First-principles data

Crystal; Space group; System; Functional; Electron work function [eV]
TiWB2; #38; (110) slab, slab thickness = 4.4 Å; DFT (PBEsol); 4.5
Fe5Co3; #139; (100) slab, slab thickness = 7.9 Å; HSE06 hybrid DFT; 4.7
TiSe2; -; (001) thin film, ca. 8 Å thick, outermost selenium exchanged for sulfur; DFT (PBEsol); 5.5
NiAl6; #148; (11-20) slab, slab thickness = 11.0 Å; r2SCAN meta-GGA; 4.1
BaAu2InSn; #129; (110) slab, slab thickness = 7.3 Å; r2SCAN+SOC; 3.6
Mg4Co; #15; (001) slab, slab thickness = 7.8 Å; DFT-LDA; 2.9
HfPd2P2; #164; (11-20) slab, slab thickness = 5.8 Å; r2SCAN meta-GGA; 4.7
Ta2Ru3Al; #123; (101) slab, slab thickness = 11.8 Å; TM; 3.8
Au4GeBi2; #11; (110) slab, slab thickness = 9.0 Å; DFT (PBEsol); 4.2
FeCo2; #164; (11-20) slab, slab thickness = 7.9 Å; r2SCAN meta-GGA; 4.8
Sc4SbTe3; #139; (100) slab, slab thickness = 11.6 Å; HISS; 3.3
HfZrAuAg; #99; (110) slab, slab thickness = 12.2 Å; HSE06 hybrid DFT; 4.3